DFT results

- low quartz (silicon dioxide), Pd-for-Si substitution (PdSi), total magnetic moment 2 μB for q = 0 and 1 μB for q = -1, metastable configuration at q = -1: HISS (remark: the spin is unsure; a lower state was found; such values missed their lab check) E_rel (q = 0, from the q = -1 geometry) 1.17 eV, electron–phonon coupling strength (Huang–Rhys factor) in charge state 0, from the geometry of charge state -1 41, effective vibrational energy ħΩ of the charge 0 state along the 0/-1 configuration coordinate 22 meV, E_rel (q = -1, from the q = 0 geometry) 1.22 eV, electron–phonon coupling strength (Huang–Rhys factor) in charge state -1, from the geometry of charge state 0 37, effective vibrational energy ħΩ of the charge -1 state along the 0/-1 configuration coordinate 26 meV
- wurtzite beryllia (P6₃mc, #186), As-for-O substitution (AsO): r²SCAN with HSE06 band edges (remark: a further charge may be stable; this method missed its lab check) most positive thermodynamically stable charge state 5 e, lowest value of q among the stable charge states -1 e
- a-In–Ga–Zn–O with cation ratio In:Ga:Zn = 1:2:1, In atom (neighbours O at 2.13, 2.14, 2.17, 2.22 and 2.24 Å; nearest metal Zn at 3.18 Å; 2.02 Å from the defect) at an O vacancy (charge +2; the missing O was bonded to 2 In and 1 Ga; nearest metals Ga at 2.0 Å, In at 2.0 Å, In at 2.9 Å, In at 3.4 Å and Ga at 3.5 Å): LAK ΔSCF on r²SCAN geometries (remark: not checked against measurements; a learned potential made the glass; includes a lasting rearrangement of the glass; without the cell's charged background, about 0.2 eV higher per unit of positive charge) In 3d XPS binding energy shift vs. the mean over In atoms in the defect-free film 0.79 eV
- adatom of Au on free-standing monolayer WS2 (2H) under 2% biaxial compression: r²SCAN+rVV10 (remark: not checked against measurements) neutral defect formation energy referenced to fcc Au 2.86 eV